| Formula | Case | Theory | Remark | Result |
|---|---|---|---|---|
| Si-H cleavage reaction between the OH⁻ anion and SiGe in aqueous media (cluster model: SiH<sub>2</sub>(GeH<sub>3</sub>)-H) | plus 3 explicit H2O, etchant conc. 1 M, proceeding associatively | DLPNO-CCSD(T)/CBS//B3LYP-D4 plus ωB97M-V/SMD solvation | this method missed its lab check | effective activation Gibbs energy at 25 °C (maximum rise above the lowest preceding minimum, reactants included) 75.9 kJ/mol; log10 of the per-bond transition state theory rate in s⁻¹ at 25 °C in 1 M etchant -0.5 |
| aqueous cleavage of the Si-H bond of Si(OSiH3)3-H (a cluster model of silicon's native oxide) by water (helped by NH3) | plus 3 explicit H2O, etchant conc. 1 M, proceeding associatively | LC-ωPBE-D3(BJ)/SMD//B3LYP-D4 | this method missed its lab check | effective activation Gibbs energy at 25 °C (maximum rise above the lowest preceding minimum, reactants included) 82.2 kJ/mol; log10 of the per-bond transition state theory rate in s⁻¹ at 25 °C in 1 M etchant -1.6 |
| aqueous cleavage of the Ge-Ge bond of GeH3-GeH3 (a cluster model of germanium) by HF2⁻ | explicit solvation by 3 further H2O, 1 mol dm⁻³ etchant, direct mechanism involving no adduct, as an alternative to the lowest route found | ωB97M-V/SMD//B3LYP-D4 | this method missed its lab check; rough, as a constrained structure stands in for a saddle; ωB97M-V's barriers for Ge and SiGe are far above those from measured etch rates | effective activation Gibbs energy at 25 °C (maximum rise above the lowest preceding minimum, reactants included) 145.5 kJ/mol |
| NH<sub>3</sub> attack on a Ga(OH)<sub>2</sub>(H<sub>2</sub>O)-NHGa(OH)<sub>2</sub>(H<sub>2</sub>O) cluster representing GaN with Ga–N bond rupture in aqueous medium | 3 additional explicit waters, etchant concentration 1 mol/L, via initial coordination of the entering group to the metal | r²SCAN-D4/SMD//B3LYP-D4 | this method missed its lab check; the metal has fewer neighbors than in many solids, so may react far more easily than its film; the metal may hold too few waters; ωB97M-V's barriers on metals are below measured ones; forms with a further bridge, which can be much lower, were left out | effective activation Gibbs energy at 25 °C (maximum rise above the lowest preceding minimum, reactants included) 56.2 kJ/mol; log10 of the per-bond transition state theory rate in s⁻¹ at 25 °C in 1 M etchant 2.9 |
| aqueous cleavage of the Si-O bond of Si(OPO(OH)2)(OSiH3)2-OSiH3 (a cluster model of SiO2) by OH⁻ | 3 additional explicit water molecules, 1 M etchant, associative pathway, not the lowest path found | LC-ωPBE-D3(BJ)/SMD//B3LYP-D4 | this method missed its lab check | effective activation Gibbs energy at 25 °C (maximum rise above the lowest preceding minimum, reactants included) 48.3 kJ/mol |
| aqueous-phase oxidative attack of H<sub>2</sub>O<sub>2</sub> on the Ge–Ge bond of a GeH(GeH<sub>3</sub>)(OH)-GeH<sub>3</sub> cluster representing germanium | 1 M etchant plus 3 more explicit water molecules, one-step oxidation channel, not the lowest channel identified | ωB97M-V/SMD//B3LYP-D4 | this method missed its lab check; probably too high, as this functional overestimates saddles with a long O-O bond; ωB97M-V's barriers for Ge and SiGe are far above those from measured etch rates | effective activation Gibbs energy at 25 °C (maximum rise above the lowest preceding minimum, reactants included) 163.9 kJ/mol |
| Ge–O bond-breaking reaction in the etching of SiGe oxide by aqueous HF with H<sub>3</sub>O⁺, modeled by the GeF<sub>3</sub>-OSiH<sub>3</sub> cluster | associative reaction path, 1 M etchant as a preformed complex, 3 added explicit waters | r²SCAN-D4/SMD//B3LYP-D4 | this method missed its lab check; rough, as its top isn't a saddle | effective activation Gibbs energy at 25 °C (maximum rise above the lowest preceding minimum, reactants included) 40.0 kJ/mol; per-bond log10 TST rate (rate in s⁻¹) for 1 M preassociated etchant at T = 25 °C 5.8 |
| the aqueous cleavage of the Si-O bond of Si(OH)2-O in the ring Si(OH)2O(SiH2O)4 (a cluster model of SiO2) by HF2⁻ | 3 further explicit waters, etchant at 1 mol/L, associative path | ωB97M-V/SMD//B3LYP-D4 | this method missed its lab check | effective activation Gibbs energy at 25 °C (maximum rise above the lowest preceding minimum, reactants included) 47.1 kJ/mol; log10 of the per-bond transition state theory rate in s⁻¹ at 25 °C in 1 M etchant 4.5; log_10 of the second-order transition-state theory rate constant per bond in M⁻¹ s⁻¹ (25 °C, dilute limit) 4.5 |